Calculated properties

Calculations on monoclinic Se3SiSn (#14) with mTASK yield a mean electron mass of 0.64 m_e.

With r²SCAN, we obtain for H4PbNCl3 (R3) (+1.12% shear strain between [1-100] and [0001]) (remark: without LO-TO splitting) a top optical phonon of 3417 cm-1.